Calculations on a Ga DB backed by three N atoms near the interface of SiO2 with the polar faces of Al0.25Ga0.75N (0.6 Å into the Al0.25Ga0.75N from interface 1, the metal face, (0001), of Al0.25Ga0.75N against SiO2, total charge 0, reaction: among the atoms of Ga-H + HF, a step that breaks Ga-H and F-H and forms Al-F and H-H) with r2SCAN+rVV10 (remark: one path at one site in one model; an end point may not be fully relaxed; not checked against measurements) yield a relative energy of the final state (zero = neutral passivated site alone + HF gas) of -1.44 eV.